V_S + H near the interface of amorphous HfO₂ on single-layer WS₂ (at a depth of 1.5 Å in single-layer WS₂ from interface 1) was studied in HISS (remark: one site in one model; the passivant doesn't stay bonded at the defect; its depth differs with its charge; the same calculation in HSE06 missed its lab check), where its E(+1/0) − Ev, 1L-WS₂ equals 1.31 eV and its E(0/-1) − Ev, 1L-WS₂ equals 2.01 eV.